Calculated properties

PdAgC4N4 (Cmcm, orthorhombic) by PBEsol+SOC → density of states within about 0.4 eV of the Fermi energy 0.272 states/eV per atom
CdSnZn2Te4 (I-4), -1.5% uniaxial strain along [001] by PBEsol (remark: without LO-TO splitting) → highest Γ-point phonon frequency 178 cm⁻¹
B5N2P2As (I-4m2, tetragonal) by MACE-MPA-0 (machine-learned potential) → C44 143.8 GPa, Poisson's ratio (Voigt–Reuss–Hill average) 0.266, Vickers hardness (empirical model) 15.96 GPa, polycrystalline longitudinal sound velocity 9.419 km s⁻¹, polycrystalline transverse sound velocity 5.322 km s⁻¹, ΘD (elastic) 825.1 K
Fr2Rb6Te3Se (Fmm2) by PBEsol → average volume per atom 50.3 Å³ per atom